DFT results

GaNaF4 (C2/m), metal: Na by r²SCAN → reduction limit against Na 2.29 V, capacity for Na of the first step of reduction 159 mAh/g, oxidation limit against Na 6.27 V, capacity for Na of the first step of oxidation 159 mAh/g
SnBaNa2Te4 (I-42m), metal: Na by r²SCAN+rVV10 → reduction limit against Na 1.52 V, capacity for Na of the first step of reduction 21 mAh/g, oxidation limit against Na 1.70 V, capacity for Na of the first step of oxidation 22 mAh/g